DFT results

[PBEsol] Sn₄S₄Te₃Se, atomically thin sheet (remark: doubtful: the cell and its end members may not have kept one structure): alloy formation energy referenced to the corresponding SnSSe and SnSTe sheets = 5.445 meV atom⁻¹